## GeNCl (space group P4/nmm)
r2SCAN+D4 results
formation enthalpy: -0.40 eV atom⁻¹

## layer of Pd₃Ge on the (111) face of silver (strain −2%, temperature 285 °C)
PBE results
energy change of the most favourable swap with the second atomic layer: -0.10 eV
ΔE for CO adsorption: -1.55 eV
stretching frequency ν(M–CO) at the on-top site: 390 cm⁻¹
C-O bond stretching frequency of CO in the on-top position: 2052 cm⁻¹